MgPt2In3 (R3m), Au substituting for Pt (next to 5 In and 3 Mg), 1 in 8 / PBE (remark: doubtful) / substitutional energy: 0.63 eV
orthorhombic CsHClF (Ima2), point defect S_Cl, sublattice concentration 1/8 / r²SCAN+D4 (remark: doubtful: it includes the strain energy of another functional's geometry) / substitutional energy: 3.15 eV
monoclinic Ge3Sb2Se6 (Cm), point defect Si_Sb (site 1 of 2), sublattice concentration 1/6 / rVV10 / substitutional energy: 0.14 eV
Ga4NPAs2 (I-4), C substituting for N, 1 in 4 / PBE (remark: doubtful: it includes the strain energy of another functional's geometry) / substitutional energy: 1.90 eV
tetragonal ordered Zn0.5Cd0.5Te (P-4m2), point defect Hg_Zn, sublattice concentration 1/8 / PBEsol (remark: doubtful: it includes the strain energy of another functional's geometry) / substitutional energy: 0.20 eV
rhombohedral ordered Ge0.875Si0.125 (R3m), point defect Al_Ge (site 3 of 7), sublattice concentration 1/28 / PBEsol (remark: doubtful) / substitutional energy: 0.38 eV
orthorhombic Cs2PbO3 (Cmc21), point defect Sn_Pb, sublattice concentration 1/6 / PBEsol / substitutional energy: -2.25 eV
tetragonal MoSiAs (P4/nmm), point defect Al_Si, sublattice concentration 1/8 / PBE / substitutional energy: -0.17 eV
orthorhombic ordered Sb2S1.5Se1.5 (Pmc21), point defect Te_Se (5-fold site), sublattice concentration 1/12 / PBE+D3(BJ) / substitutional energy: 0.45 eV
trigonal SnPtSe4 (P-3m1), point defect Cl_Se (next to 3 Pt), sublattice concentration 1/16 / PBE+D3(BJ) / substitutional energy: 0.38 eV
NbWS2Se2 (P3m1), P substituting for Se (next to 3 Nb), 1 in 8 / PBE+D3(BJ) / substitutional energy: 1.55 eV
rhombohedral ordered Hf0.2Ti0.8N (R-3m), point defect Na_Hf, sublattice concentration 1/4 / PBEsol / substitutional energy: 2.16 eV
hexagonal WHfSe2Te2 (P-6m2), point defect As_Te, sublattice concentration 1/8 / PET-MAD-S 1.6 (machine-learned potential) (remark: doubtful: it includes the strain energy of another functional's geometry) / substitutional energy: 0.63 eV
trigonal ordered TaS0.5Se1.5 (P3m1), point defect As_Se (site 3 of 3), sublattice concentration 1/12 / r²SCAN+D3(BJ) / substitutional energy: 1.74 eV
rhombohedral ordered GaP0.5As0.5 (R3m), point defect Ge_As (site 1 of 2), sublattice concentration 1/8 / PBE (remark: doubtful: it includes the strain energy of another functional's geometry) / substitutional energy: 1.18 eV
Ga5AlPAs5 (Pm), Zn substituting for Ga (site 1 of 5), 1 in 10 / PET-OMat-S (machine-learned potential) / substitutional energy: 0.49 eV
hexagonal ordered W0.5Mo0.5Se2 (P-6m2), point defect In_W, sublattice concentration 1/4 / rev-vdW-DF2 / substitutional energy: 4.24 eV
half-Heusler YPtSb, point defect As_Sb, sublattice concentration 1/8 / PET-OMat-S+D3(BJ) (machine-learned potential) / substitutional energy: 0.43 eV
tetragonal ordered Cd0.5Hg0.5Br2 (P-4m2), point defect Al_Cd, (001)-oriented, in-plane biaxial strain of +2%, 1 of 4 sites doped / PBE+D3(BJ) / substitutional energy: 0.04 eV
trigonal TiVRuC (P-3m1), point defect Se_C (next to 6 Ti), sublattice concentration 1/8 / PBEsol / substitutional energy: 2.95 eV
cubic GaAs, point defect Si_As, sublattice concentration 1/16 / LDA (remark: doubtful: it includes the strain energy of another functional's geometry) / substitutional energy: 1.15 eV
GeSi5N8 (Pm), C substituting for N (site 6 of 8), 1 in 24 / r²SCAN+rVV10 / substitutional energy: 3.55 eV
trigonal Ga3PAsSb (P3m1), point defect Sn_Ga (next to 1 As and 3 P), sublattice concentration 1/12 / PBE (remark: doubtful) / substitutional energy: 0.92 eV
monoclinic RbNaH2O2 (Pm), point defect Ag_Na, sublattice concentration 1/6 / r2SCAN (remark: doubtful: it includes the strain energy of another functional's geometry) / substitutional energy: 2.10 eV